compound  space group  case  theory  remark  result
TiTaMo$_2$Al$_8$  Imm2  neutral Al vacancy defect ($\mathrm{Vac_{Al}}$) (next to 6 Al, 3 Mo, 1 Ta and 2 Ti), 36-atom supercell, referenced to the pure elements  DFT (PBEsol)  -  ΔE$_f$ 1.92 eV
Pt3Cu2  P4/m  neutral Cu-on-Pt antisite (next to 4 Cu and 8 Pt), 30-atom cell, Pt-rich  TM  doubtful: it includes the strain energy of another functional's geometry  ΔE$_f$ 0.09 eV
NbAu$_2$(11-20) surface  P6/mmm  4.6 Å slab  HISS  doubtful  workfunction 4.95 eV
MgMn$_2$F$_6$(0001) surface  R-3  10.1 Å slab  PBEsol+U+SOC  -  theoretical band gap 3.98 eV
Pd$_2$Cu$_7$(11-20) surface  P-31m  4.5 Å slab  DFT (PBEsol)  -  workfunction 4.82 eV
Mn$_2$RuSn(110) surface  F-43m  8.6 Å slab  DFT-LDA  doubtful  workfunction 4.65 eV
L12 Fe$_3$Ni(111) surface  -  8.0 Å slab  DFT (PBEsol)  -  workfunction 5.11 eV
HgZnS$_2$  Pmn2$_1$  -  DFT (PBEsol)  -  polycrystalline shear modulus in the Voigt-Reuss-Hill approximation 23.54 GPa; polycrystalline Young's modulus (Hill) 63.29 GPa; Hill-averaged Poisson ratio 0.344; longitudinal sound velocity v$_l$ (polycrystalline) 3.989 km/s; shear sound speed (polycrystalline) 1.944 km/s